compound	space group	functional	elastic stiffness C11 [GPa]	elastic stiffness C12 [GPa]	elastic stiffness C13 [GPa]	elastic stiffness C22 [GPa]	elastic stiffness C23 [GPa]	elastic stiffness C33 [GPa]
BiMn<sub>2</sub>O<sub>5</sub> (bismuth manganese oxide)	Pbam, #55	r2SCAN+U	159	105	91.1	305	123	282